crystal, symmetry, system, theory, remark, E_form [eV]
BaLaCuO4, I4mm, "neutral V_Cu, 35-atom supercell, referenced to the pure elements", SOGGA, doubtful: it includes the strain energy of another functional's geometry, 3.03
Ti6PdBi, Pm-3, "neutral V_Ti, 32-atom supercell, referenced to the pure elements", DFT (r2SCAN), -, 2.20
Mg3Zn4O7, Imm2, "neutral V_Zn (site 1 of 2), 28-atom supercell, referenced to the pure elements", PBEsol+D3(BJ), doubtful: it includes the strain energy of another functional's geometry, 6.53
HfPdZn4, P6/mmm, "neutral N_i, 36-atom supercell, referenced to the pure elements", SOGGA11, doubtful: it includes the strain energy of another functional's geometry, -0.23
K2SnSe3, P-1, "neutral Sn_i, 36-atom supercell, referenced to the pure elements", DFT (LDA), doubtful: it includes the strain energy of another functional's geometry, 0.34
MoPd12Sn3, P4/mmm, "neutral V_Sn (site 2 of 2), 32-atom supercell, referenced to the pure elements", DFT (r2SCAN), -, 2.67
AuAgCuIn3, C2/m, "neutral V_Cu, 36-atom supercell, referenced to the pure elements", hybrid DFT (HSE06), doubtful: it includes the strain energy of another functional's geometry, 0.23
ordered MgIn4.5Ga0.5, P4/mmm, "neutral V_In (site 3 of 4), 24-atom supercell, referenced to the pure elements", MACE-MPA-0 (machine-learned potential), -, 0.39